{"compound": "PbSnI₆", "system": "atomically thin sheet, +1.2% in-plane biaxial strain", "method": "PBEsol", "remark": "doubtful", "effective mass of electrons [mₑ]": 1.41}
{"compound": "Pb₄HgSnS₆", "space_group": "P3̄m1", "method": "PBE", "effective mass of electrons [mₑ]": 0.17}
{"compound": "Na3LiCl3I", "space_group": "R3m", "system": "+2% biaxial strain in the (0001) plane, other dimensions held", "method": "PBEsol", "effective mass of electrons [mₑ]": 0.38}
{"compound": "Al₅InGa₂Sb₂As₆", "space_group": "Pm", "system": "+1% uniaxial strain parallel to [010]", "method": "r²SCAN+rVV10", "remark": "doubtful", "effective mass of electrons [mₑ]": 0.11}
{"compound": "tin monoxide", "space_group": "Cmc2₁", "system": "2 GPa", "method": "LDA", "effective mass of electrons [mₑ]": 0.23}
{"compound": "Al₆PAs₂Sb₃", "space_group": "P3m1", "system": "+2.25% (0001) biaxial strain", "method": "r2SCAN", "effective mass of electrons [mₑ]": 0.24}
{"compound": "ruthenium tetroxide", "space_group": "C2/c", "method": "r²SCAN+D3(BJ)", "effective mass of electrons [mₑ]": 2.37}
{"compound": "ScGaInAlO6", "space_group": "Cm", "method": "TASK", "effective mass of electrons [mₑ]": 0.42}
{"compound": "Sb2Ge3O9", "system": "sheet, +0.5% uniaxial strain in its plane, at right angles to a shortest lattice vector", "method": "r2SCAN", "effective mass of electrons [mₑ]": 5.31}
{"compound": "CuGaBr₄", "space_group": "P2/m", "method": "r²SCAN+D3(BJ)", "effective mass of electrons [mₑ]": 1.13}
{"compound": "cubic BTO", "system": "[001]–[110] shear strain: +1.8%", "method": "r2SCAN", "remark": "doubtful: the result may have an error that comes from the set-up or the analysis", "effective mass of electrons [mₑ]": 0.65, "measured": "BaTiO3 (P4mm): electron mass 6.5 m_e (n-type)"}
{"compound": "spinel MgRh2O4", "space_group": "Fd-3m", "method": "r2SCAN", "effective mass of electrons [mₑ]": 0.63}
{"compound": "elpasolite CLYC", "space_group": "Fm3̄m", "system": "+2% uniaxial strain parallel to [110]", "method": "GLLB-SC", "effective mass of electrons [mₑ]": 1.34}
{"compound": "Ga₅P₂As₃", "space_group": "R3m", "system": "+2.25% uniaxial strain parallel to [112̄0]", "method": "PBEsol", "effective mass of electrons [mₑ]": 0.06}
{"compound": "ZrTi₃O₈", "space_group": "C222", "system": "+1% uniaxial strain parallel to [010]", "method": "rev-vdW-DF2", "effective mass of electrons [mₑ]": 0.68}
{"compound": "SnBiSbSe₄", "space_group": "R3m", "method": "rSCAN", "effective mass of electrons [mₑ]": 0.16}
{"compound": "Mg3CdO4", "space_group": "Cm", "system": "at 6 GPa", "method": "PBEsol", "effective mass of electrons [mₑ]": 0.30}
{"compound": "yttrium niobate", "space_group": "P4̄m2", "method": "LDA", "remark": "doubtful", "effective mass of electrons [mₑ]": 0.55}
{"compound": "In₃P₂As", "space_group": "Imm2", "method": "r2SCAN", "effective mass of electrons [mₑ]": 0.05}
{"compound": "In₃GaTe₄", "space_group": "P3m1", "system": "biaxially strained by -3% in the (0001) plane, cell otherwise fixed", "method": "TASK", "effective mass of electrons [mₑ]": 0.40}
{"compound": "MgZn₅S₆", "space_group": "Cm", "system": "8 GPa", "method": "PBE", "effective mass of electrons [mₑ]": 0.20}
{"compound": "zinc thioaluminate", "space_group": "Fd3̄m", "method": "PBE+rVV10L", "effective mass of electrons [mₑ]": 0.43}
{"compound": "GeSiO₄", "space_group": "C222₁", "method": "PW91", "effective mass of electrons [mₑ]": 0.64}
{"compound": "Ga₃TeSeS", "system": "atomically thin sheet, +0.75% in-plane biaxial strain", "method": "GLLB-SC", "effective mass of electrons [mₑ]": 0.22}
{"compound": "In₂Ga₃P₅", "space_group": "R3m", "system": "-2.25% (0001) biaxial strain", "method": "PBE", "effective mass of electrons [mₑ]": 0.09}
{"compound": "Hf₂ZrTiO₈", "space_group": "P4̄2m", "system": "+1.2% (001) biaxial strain", "method": "PW91", "remark": "doubtful", "effective mass of electrons [mₑ]": 2.57}
{"compound": "strontium aluminum niobate", "space_group": "P4/mmm", "method": "r²SCAN+rVV10", "remark": "doubtful", "effective mass of electrons [mₑ]": 0.44}
{"compound": "BaCa₇Zn₄S₁₂", "space_group": "Pm", "method": "revTPSS", "effective mass of electrons [mₑ]": 0.52}
{"compound": "Ga4TeSe3", "space_group": "P2/m", "system": "+1.5% biaxial strain in the (001) plane", "method": "PBE+D3(BJ)", "remark": "doubtful: the gap is so narrow that the bands may be inverted", "effective mass of electrons [mₑ]": 0.08}
{"compound": "Li₂PbGeS₄", "space_group": "I4̄", "system": "-3% (001) biaxial strain", "method": "PBE+D3(BJ)", "effective mass of electrons [mₑ]": 0.83}
{"compound": "LuAg₂GaO₄", "space_group": "P1", "method": "PBE", "effective mass of electrons [mₑ]": 0.38}
{"compound": "zirconium oxysulfide", "space_group": "P2₁3", "system": "+0.75% (001) biaxial strain", "method": "PW91", "effective mass of electrons [mₑ]": 0.95}